First-principles data

Sr$_2$BiFeS$_5$ in Pnma, #62 by r²SCAN+rVV10 → bulk modulus B$_0$ 43 GPa